Computed values

Q: What does DFT (r2SCAN) give for orthorhombic VWTi2Si4 (Pmm2)?
A: The energy of formation is -0.32 eV per atom.

Q: What does rSCAN give for NbMo5Pt2 (P-4m2) (remark: doubtful: it includes the strain energy of another functional's geometry)?
A: The energy of formation is -0.15 eV per atom.

Q: What does r2SCAN+rVV10 give for SrPbSn2O6 (R3)?
A: The energy of formation is -2.07 eV per atom.

Task: estimate the PET-MAD-S 1.6 (machine-learned potential) result for tetragonal Ba2RuN2 (I4/mmm).
Answer: energy of formation -0.57 eV per atom